Computed values

crystal, system, functional, remark, result
"AlN (10-10) surface, no adsorbates", "etch step *NH2 + *NH → *N + NH3(g) (NH3 forming from NH2 and a neighbouring NH; once the site has reacted with 3 HF), surface area of 0.93 nm² per cell", r2SCAN+rVV10, not checked against measurements; a better way to the gas may need less, desorption energy of the gaseous product 2.13 eV
N substituting for O at the 180° domain wall on (010) in ferroelectric orthorhombic (Pca2_1) ZrO2, "locally Pbca wall with tetragonal-mode reversal but no polar-layer shift, moving with O going through the metal plane, one q = -1 defect per 54 Å² of wall, located at (0.25, 0.75, 0.25) in the non-polar parent cell, 3-fold O site", PBEsol on r2SCAN+rVV10 geometries, not checked against measurements, barrier for the same area of wall without the defect 0.650 eV
intermediate in the aqueous cleavage of the Si-C bond of Si(OH)3-CH2SiH3 (a cluster model of SiC or SiCO) by HF2⁻, "no further explicit waters, etchant at 1 mol/L, associative path; at this point: adduct", ωB97M-V/SMD//B3LYP-D4, -, Si-C Wiberg bond order (bond to the leaving group) 0.72; intrinsic atomic orbital charge on the central Si 1.82 e; intrinsic atomic orbital charge on the leaving C -1.12 e; Si-F Wiberg bond order (new bond) 0.45
"OH-covered Cu2O(100) (5.6 bridging OH per nm²), a model for native Cu oxide", "reaction C4H9S* → C4H8 + SH* at a full inhibitor layer of butanethiol (bound by BuSH + OH* → C4H9S* + H2O; 5.6 per nm²), A = 1.43 nm² per cell", transition-state theory on r2SCAN+rVV10, this method missed its lab check on layers' densities and losses, log10 of the rate constant of desorption of the gaseous product in s⁻¹ (250 °C) 12.3
magnesium–lanthanum neutral-atom pair in isolation, lowest-lying electronic state obtained, scalar-relativistic r2SCAN, -, highest occupied orbital energy (0.6 Å apart) -3.83 eV; highest occupied orbital energy (0.7 Å apart) -3.22 eV; highest occupied orbital energy (0.8 Å apart) -3.30 eV; highest occupied orbital energy (0.9 Å apart) -3.28 eV; highest occupied orbital energy (1 Å apart) -3.21 eV; highest occupied orbital energy (1.1 Å apart) -3.16 eV
amorphous In-Ga-Zn oxide (In:Ga:Zn = 4:1:1), "O atom (of a hydroxyl; neighbours Ga at 1.99 Å (which has 5 O), In at 2.23 Å (6 O); H at 0.992 Å; 0.99 Å from the defect) at interstitial H (charge -1; as a hydroxyl; nearest metals Ga at 2.5 Å, In at 2.6 Å, In at 2.7 Å, Ga at 2.8 Å and In at 3.1 Å)", r2SCAN ΔSCF, "a learned potential made the glass; metals trap two of the electrons, and in HSE06 such forms are almost never as stable as charge +1; includes a lasting rearrangement of the glass; without the cell's charged background, about 0.2 eV higher per unit of positive charge", core-level O 1s binding-energy shift (relative to its element's mean in the defect-free film) 0.71 eV
β-Si3N4, "chromium-for-silicon substitution, lowest-energy structure taken separately for each charge", r²SCAN, the supercell may bias an open shell's anisotropy; not checked against measurements, "slope of the formation energy with tensile biaxial strain in the (001) plane (charge -1, Fermi level at the valence band top) -102 meV/%; slope of the formation energy with tensile strain under uniaxial stress along [100] (charge -1, Fermi level at the valence band top, minimum over orientations) -54 meV/%; slope of the formation energy with tensile strain under uniaxial stress along [100] (charge -1, Fermi level at the valence band top, maximum over orientations) -10 meV/%"
amorphous SiO2 with an areal OH density of 4.1 groups/nm², "reaction O-H* + O-HfCl3* → (O)2HfCl2* + HCl (later ligand exchange; following O-H* + HfCl4 → O-HfCl3* + HCl; the grafted Hf is bonded to one O and one OH of the surface), A = 1.45 nm² per surface cell", HSE06-D3(BJ)//r2SCAN+rVV10, r2SCAN+rVV10 missed its lab check on barriers; a higher saddle may lie on the way; one patch of a glass that a learned potential made, "activation barrier 0.53 eV; reverse barrier (from the adsorbed products) 0.09 eV; overall barrier (largest rise from any state to a later one, desorption included) 0.78 eV"
oxygen vacancy in amorphous In–Zn–O (In:Zn = 5:1), "EF at CBM, ½O2 as reference state, 174-atom structure no. 2", HSE06, a learned potential made the glass; not checked against measurements, lowest formation energy plus long-range migration barrier (charge +2) 2.12 eV
the aqueous equilibrium [BF(OH)2] + H2O ⇌ [BF(OH)3]⁻ + H⁺, -, ωB97M-V/C-PCM//B3LYP-D4 with no outer waters and a literature proton hydration energy, the same calculation in ωB97M-V/SMD missed its lab check, pKa at 25 °C 6.3
"Si nitride Si-N scission by H2SO4 (Si(NH2)3-NHSiH3 cluster, aqueous phase)", "microsolvated by 3 additional H2O, c(preassociated etchant) = 1 mol/L, associative path", r2SCAN-D4/SMD//B3LYP-D4, "this method missed its lab check; in ωB97M-V/SMD it lies below a neighboring minimum, so is no barrier from that side", "Gibbs energy of the second transition state relative to the separated reactants (H transfer, 25 °C) -60.4 kJ/mol; Gibbs energy of the fifth transition state relative to the separated reactants (H transfer, 25 °C) -91.6 kJ/mol; Gibbs energy of the sixth transition state relative to the separated reactants (H transfer, 25 °C) -86.4 kJ/mol"
bare amorphous Al2O3, "Cl atom (in Cl3Hf; bonded to Hf; Cl-Hf 2.30 Å) of reacted HfCl4 (split into Cl3Hf (on Al and O) and Cl (on Al)), coverage 0.90 per nm²", r2SCAN on r2SCAN+rVV10 geometries, "one small patch, and a learned potential made the glass; other products may be lower", "Bader charge of Cl (ground state) -0.58 e; Bader charge of Cl (with the core hole, counting its charge) 0.13 e; adsorbate's gain of Bader electrons with the core hole (which overstates the charge transfer) 0.19"
a-In2O3, "In atom (bonded to 6 O at 2.08 to 2.51 Å), defect-free, melt-quenched sample 2", r²SCAN, "such values missed their lab check, which had only other elements; a learned potential made the glass", quadrupole coupling C_Q of ¹¹⁵In 218 MHz; field-gradient asymmetry η 0.15
vanadium–cesium neutral-atom pair in isolation, "lowest state found, E(AB) − E(A) − E(B)", scalar-relativistic LDA, not checked against measurements, interaction energy (2.2 Å apart) 0.114 eV; interaction energy (2.4 Å apart) -0.643 eV; interaction energy (2.6 Å apart) -0.892 eV; interaction energy (2.8 Å apart) -1.022 eV
a-InGaZnO4 (cooling rate 270 K/ps), "Zn atom (bonded to 4 O; 3.65 Å from the defect) at interstitial H (charge -1; as a hydroxyl; nearest metals Zn at 2.4 Å, Ga at 2.4 Å, Ga at 2.5 Å, In at 2.7 Å and Zn at 2.7 Å)", HSE06 on r2SCAN geometries, "such values missed their lab check; a learned potential made the glass; the structure isn't a minimum in HSE06; it may ionize in a larger cell; metals trap two of the electrons, and in HSE06 such forms are almost never as stable as charge +1", quadrupole coupling C_Q of ⁶⁷Zn 21.8 MHz
adsorbed cyclo-C(CH2CH3)CH2CH2CH2CH on the (111) surface of rhodium, -, rev-vdW-DF2, -, zero-point energy change on adsorption -0.08 eV; net Bader charge on the adsorbate -0.03 e; work function change on adsorption (one adsorbate per 1.01 nm²) -1.19 eV; highest harmonic wavenumber of the adsorbate 3016 cm-1
polar o-ZrO2 with 6.25% of the cations replaced by Ge, "uniform cation-plane-crossing switching path through Pbcm (oxygen crosses), (111) film, ε_biax = +2%, one quasirandom Zr30Ge2O64 cell", HSE06 on r2SCAN+rVV10 geometries, the polar phase is strongly distorted, calculated band gap (at the transition state) 5.04 eV
inward transport of hydrogen atoms at the (111)-oriented platinum surface, "2.1 H/nm², most stable surface site → most stable subsurface site within the top 2.15 Å", RPBE on rescaled rev-vdW-DF2 geometries, -, overall barrier (without zero-point energy) 0.86 eV
interstitial H at the Σ11 (113)[1-10] symmetric tilt grain boundary in L12 Al3Sc, solute coverage 1.81 atoms/nm², r2SCAN + Landauer transport, this method missed its lab check on pure metals' clean boundaries; may not be converged, specific resistance added to the clean boundary's -0.41 fΩ m²; specific resistance 1.32 fΩ m²; mean electron reflection probability 43.1 %; Landauer conductance per area 0.3256 ×10¹⁵ S/m²
a 5-atom Ir cluster on bare GaN(10-10), unreacted with the surface, r2SCAN+rVV10, "this method missed its lab check; a larger cell may hold a lower, longer shape", energy of the heaped or upright form less the flat-lying form 0.15 eV
"wz-AlN with B on 16.7% of all cation sites, ordered into alternate cation layers along c", "mechanically free, Al40B8N48 cell, homogeneous polarity inversion along the layered hexagonal pathway", PBEsol, not checked against measurements, "switching barrier 287.8 meV per formula unit; energy of the reversed state relative to the start, with the dopants left in place -0.2 meV per formula unit"
Ce-doped anatase TiO2 (1 Ce replacing Ti per 8 f.u.), "stress-free, space group Cmm2", LDA, not checked against measurements; functionals give different space groups, calculated band gap 1.80 eV
gaseous c-C4F7⁻, "singlet, anion of: heptafluorocyclobutyl radical", ωB97X-D3(BJ), -, zero-point energy 1.113 eV
gas-phase protolysis Mo(N(CH3)2)4 + HCl → Mo(N(CH3)2)3Cl + HN(CH3)2, -, r2SCAN-D4//ωB97X-D3(BJ), the same calculation in ωB97M-V missed its lab check on transition metals' reaction enthalpies, reaction enthalpy at 298 K -66.1 kJ/mol